DFT results

Within GGA-PBE, a (10-10) slab of PdCo2 (P6_3/mmc) (film 14.5 angstroms in thickness) is found to have an average nearest-neighbor distance of 2.437 Å, a vertical distance between the film's topmost and bottommost nuclei of 13.40 Å and a shortest interatomic distance d_min of 2.365 Å. Within GGA-PBE, alpha-quartz SiO2 (P3_221) is found to have a computed maximum gap around the Fermi energy of 6.331 eV and a computed gap between the highest occupied and lowest unoccupied levels of 6.331 eV. Measurements on it find a band gap of 9.0 eV (quartz, approximate).